Computed values

According to r²SCAN, Ag2 O9 Ti4 [C2/m, no. 12] has a static relative permittivity of 19.
At the r²SCAN level, O8 Rb1 Se2 Y1 [I-4, no. 82] shows a static relative permittivity of 15.
At the PBE0 level, Mg8Sc15AlO32 [R-3m] shows a static relative permittivity of 13.
At the r²SCAN level, Bi4 La2 O9 [P21/c, no. 14] shows a static relative permittivity of 31.